{"compound": "ScAl(OH)6", "space_group": "R-3", "method": "r²SCAN+rVV10", "formation energy from the elements [eV atom⁻¹]": -2.01}
{"compound": "orthorhombic HgPrTe3Tl", "space_group": "#62", "method": "r²SCAN+rVV10", "D_calc [g/cm³]": 7.62, "ΔE vs. competing phases [meV per atom]": 5}